{"formula": "zinc-blende aluminum phosphide", "sg": "#216", "case": "shear strain of +0.75% between the [001] and [110] directions", "xc": "PET-MAD-S 1.6+D3(BJ) (machine-learned potential)", "strain energy [meV per atom]": 0.256, "shear stress component [GPa]": 0.511}
{"formula": "AlBAs2", "sg": "R3m", "case": "+0.8% biaxial strain in the (0001) plane", "xc": "MACE-MPA-0 (machine-learned potential)", "strain energy [meV per atom]": 1.029, "mean biaxial stress (tension positive) [GPa]": 1.056}
{"formula": "w-indium nitride", "case": "-1.5% isotropic strain within the (0001) plane", "xc": "PET-MAD-S 1.6 (machine-learned potential)", "strain energy [meV per atom]": 5.803, "mean biaxial stress (tension positive) [GPa]": -4.067}
{"formula": "MgHgS2", "sg": "P-4m2", "case": "-2% biaxial strain in the (001) plane", "xc": "LDA", "strain energy [meV per atom]": 2.909, "mean biaxial stress (tension positive) [GPa]": -1.013}
{"formula": "diyttrium carbide (Y₂C)", "sg": "#166", "case": "uniaxially strained by -1.5% along [0001]", "xc": "PET-OMat-S (machine-learned potential)", "strain energy [meV per atom]": 1.266, "axial stress under uniaxial loading (tensile positive) [GPa]": -1.257}
{"formula": "dibarium nitride (Ba₂N)", "sg": "#166", "case": "-2.4% isotropic strain within the (0001) plane", "xc": "MACE-MPA-0 (machine-learned potential)", "strain energy [meV per atom]": 8.734, "mean biaxial stress (tension positive) [GPa]": -1.680}
{"formula": "rock-salt titanium nitride", "case": "uniaxially strained by +0.8% along [111]", "xc": "GFN1-xTB (tight binding)", "strain energy [meV per atom]": 0.591, "axial stress under uniaxial loading (tensile positive) [GPa]": 2.149}
{"formula": "cubic Na3SbSe4", "sg": "I-43m", "case": "+1% biaxial strain in the (001) plane", "xc": "PBEsol", "strain energy [meV per atom]": 0.306, "mean biaxial stress (tension positive) [GPa]": 0.388}
{"formula": "AlIn₂N₃", "sg": "#119", "case": "uniaxial strain ∥ [001]: +3.6%, transverse dimensions constant", "xc": "PBEsol", "strain energy [meV per atom]": 10.67, "axial stress under uniaxial loading (tensile positive) [GPa]": 7.119}
{"formula": "delafossite CuAlO2", "sg": "R-3m", "case": "+1% biaxial strain in the (0001) plane, other dimensions held", "xc": "PBEsol+D3", "strain energy [meV per atom]": 2.461, "mean biaxial stress (tension positive) [GPa]": 3.817}
{"formula": "antifluorite lithium oxide", "case": "-1% isotropic strain within the (001) plane", "xc": "PBEsol", "strain energy [meV per atom]": 1.151, "mean biaxial stress (tension positive) [GPa]": -2.348}
{"formula": "rutile osmium dioxide", "case": "(001) biaxial strain, ε∥ = +3%, ε⊥ = 0", "xc": "PET-OMAD-S (machine-learned potential)", "strain energy [meV per atom]": 31.12, "mean biaxial stress (tension positive) [GPa]": 14.55}
{"formula": "2H-silicon carbide", "case": "+0.5% isotropic strain within the (10-10) plane", "xc": "PET-OMat-S+D3(BJ) (machine-learned potential)", "strain energy [meV per atom]": 0.886, "mean biaxial stress (tension positive) [GPa]": 2.721}
{"formula": "Zr2Ag", "sg": "I4/mmm", "case": "+1.5% biaxial strain in the (001) plane", "xc": "PET-OMat-S (machine-learned potential)", "strain energy [meV per atom]": 2.557, "mean biaxial stress (tension positive) [GPa]": 1.296}
{"formula": "L12 Ag₃Mg", "case": "-2.4% isotropic strain within the (001) plane", "xc": "PBEsol", "remark": "doubtful", "strain energy [meV per atom]": 4.444}
{"formula": "zinc-blende aluminum arsenide", "case": "uniaxially strained by +1.5% along [111]", "xc": "GFN1-xTB (tight binding)", "strain energy [meV per atom]": 1.434, "axial stress under uniaxial loading (tensile positive) [GPa]": 1.430}